RuNiMgGa [F-43m] was studied in DFT-PBEsol, where its elastic constant C44 equals 99.10 GPa, its Drude plasma energy (mean over directions) equals 5.150 eV, its resistivity times mean free path, ρλ (mean over directions) equals 11.13 10⁻¹⁶ Ω m², its Poisson's ratio (Hill average) equals 0.288, its longitudinal speed of sound in a polycrystal equals 5.759 km/s and its transverse speed of sound in a polycrystal equals 3.140 km/s.